DFT results

rev-vdW-DF2 predicts that Ru(dmbd)(CO)₃* → Ru(CH₃C(CH)C(CH₂)CH₃)(CO)₃* + H* on Ru(10-15) + 5.9 CO/nm² (1.69 nm² cell, dmbd: 2,3-dimethylbutadiene) (remark: this method missed its lab check on clean surfaces' barriers; the clean surface was searched harder than the layer) has a coverage-induced shift of the transition-state energy from its clean-surface value, both relative to the gas phase of 0.62 eV.